First-principles data

- the reaction AlCl3* → AlCl2* + Cl* on Al-terminated γ-TiAl(110) precovered with 8.8 Cl per nm², 1.37 nm² cell: harmonic transition-state theory on RPBE//rev-vdW-DF2 (remark: the surface itself rearranges; the layer rearranges into a higher form than its reference, and a lower one may exist; an adsorbed state may be short-lived; the layer has a lower arrangement that the search missed; the search may have missed a lower arrangement of the layer; may include a further rebuilding of the surface; the layer is metastable; only an estimate, as no saddle converged; may be too fast, as any rise to the separated fragments isn't counted; the reactant is unbound in this method, so this means little) log10 of the forward rate constant in s⁻¹ (200 °C) -0.3, log10 of the forward rate constant in s⁻¹ (300 °C) 2.0, log10 of the forward rate constant in s⁻¹ (400 °C) 3.6
- formation of CH$_3$CHOH* and H* from CH$_3$CH$_2$OH* on the Ru(0001) slab with Cp preadsorbed at a surface density of 1.9 nm⁻², periodic surface cell of 1.59 square nanometres: harmonic transition-state theory on optB88-vdW//rev-vdW-DF2 (remark: the same calculation in rev-vdW-DF2 missed its lab check on clean surfaces' barriers) log10 of the forward rate constant in s⁻¹ (200 °C) 5.1, log10 of the forward rate constant in s⁻¹ (300 °C) 6.4, log10 of the forward rate constant in s⁻¹ (400 °C) 7.3, log10 of the backward rate constant in s⁻¹ (300 °C, per site at unit coverages) 5.6
- reaction Ru(acac)(CO)* → Ru(acac)* + CO* on Al/Ru-terminated RuAl(110), acac: acetylacetonate: harmonic transition-state theory on RPBE//rev-vdW-DF2 log10 of the forward rate constant in s⁻¹ (200 °C) 9.1, log10 of the forward rate constant in s⁻¹ (300 °C) 9.9, log10 of the forward rate constant in s⁻¹ (400 °C) 10.5, log10 of the backward rate constant in s⁻¹ (300 °C, per site at unit coverages) 6.1
- reaction Rh(EtCp)* + O* → Rh(cyclo[C(CHCH3)CHCHCHCH])* + OH* on Rh(100): harmonic transition-state theory on RPBE//rev-vdW-DF2 (remark: the barrier may be too low, as DFT didn't follow the whole path) log10 of the forward rate constant in s⁻¹ (200 °C, per site at unit coverages) 3.7, log10 of the forward rate constant in s⁻¹ (300 °C, per site at unit coverages) 5.3, log10 of the forward rate constant in s⁻¹ (400 °C, per site at unit coverages) 6.4
- reaction Cu(P(CH3)3)(acac)* + O* → Cu(P(CH3)3)* + CH3C(O)2CHC(CH3)O* on Cu(111), acac: acetylacetonate: harmonic transition-state theory on rev-vdW-DF2 (remark: this method missed its lab check on barriers; the saddle is only one stage's, and another may be higher; DFT didn't follow the whole path) log10 of the forward rate constant in s⁻¹ (200 °C, per site at unit coverages) 2.8, log10 of the forward rate constant in s⁻¹ (300 °C, per site at unit coverages) 4.2, log10 of the forward rate constant in s⁻¹ (400 °C, per site at unit coverages) 5.2, log10 of the backward rate constant in s⁻¹ (300 °C, per site at unit coverages) 11.2
- the reaction ZrCpCl3* → Zr(cyclo[CCHCHCHCH])Cl3* + H* on Si-terminated ZrSi2(021) (axes c < a < b): harmonic transition-state theory on r2SCAN+rVV10//rev-vdW-DF2 (remark: the same calculation in rev-vdW-DF2 missed its lab check on barriers; the barrier may be too low, as DFT didn't follow the whole path) log10 of the forward rate constant in s⁻¹ (200 °C) 0.4, log10 of the forward rate constant in s⁻¹ (300 °C) 2.5, log10 of the forward rate constant in s⁻¹ (400 °C) 4.1, log10 of the backward rate constant in s⁻¹ (300 °C, per site at unit coverages) -2.1, log10 of the reaction probability per collision from the gas (300 °C) -2.7
- the reaction CCHCC(O)CH2CH2CC* → CCCH2CH2CO* + CCHC* on Ir(100): harmonic transition-state theory on RPBE//rev-vdW-DF2 log10 of the forward rate constant in s⁻¹ (200 °C) 3.1, log10 of the forward rate constant in s⁻¹ (300 °C) 4.9, log10 of the forward rate constant in s⁻¹ (400 °C) 6.2, log10 of the backward rate constant in s⁻¹ (300 °C, per site at unit coverages) 6.4
- the reaction AlH3(N(CH3)3)* → AlH2(N(CH3)3)* + H* on Al-terminated θ-CuAl2(001) precovered with 1.1 iPr-amd per nm², 1.83 nm² cell, iPr-amd: N,N'-diisopropylacetamidinate: harmonic transition-state theory on optB88-vdW//rev-vdW-DF2 (remark: the same calculation in rev-vdW-DF2 missed its lab check on clean surfaces' barriers; the saddle is mainly another motion than the bond's breaking; may be too fast, as any rise to the separated fragments isn't counted) log10 of the forward rate constant in s⁻¹ (200 °C) 7.2, log10 of the forward rate constant in s⁻¹ (300 °C) 8.4, log10 of the forward rate constant in s⁻¹ (400 °C) 9.1, log10 of the reaction probability per collision from the gas (300 °C, if the layer doesn't block it) 0.0